[ωB97M-V//ωB97X-D3(BJ)] gaseous CH3C(O)CHCCF3 (remark: not checked against measurements): IE_ad (cation made up of loosely associated fragments) = 7.49 eV